Calculated properties

Task: estimate the r2SCAN result for CaFeSi [P4/nmm].
Answer: absorption cross section per unit volume of a small sphere in water from 400 to 700 nm 18 μm²/μm³ and absorption cross section per unit volume of a small sphere in water from 700 to 1350 nm 4.1 μm²/μm³

Task: estimate the r2SCAN result for La3Ru2Pd2Ge4 [Immm].
Answer: spectral reflectance R(λ) at 450 nm 40 %, spectral reflectance R(λ) at 550 nm 44 %, spectral reflectance R(λ) at 633 nm 42 % and spectral reflectance R(λ) at 650 nm 42 %

Q: What does r2SCAN give for CuCrVS4 [Imma]?
A: The absolute value of the nuclear quadrupole coupling constant of chromium is 3.29 MHz, the frequency of the uppermost Cr NQR line is 1.89 MHz, the principal component of the electric field gradient at the vanadium site is -4.01 ×10²¹ V/m², the asymmetry parameter of the electric field gradient at V is 0.44, the absolute value of the nuclear quadrupole coupling constant of vanadium is 5.05 MHz and the frequency of the uppermost V NQR line is 1.06 MHz.

Task: estimate the r2SCAN result for Sc2V2C3 [C2/m].
Answer: spectral reflectance R(λ) at 450 nm 36 %, spectral reflectance R(λ) at 550 nm 44 %, spectral reflectance R(λ) at 633 nm 48 % and spectral reflectance R(λ) at 650 nm 48 %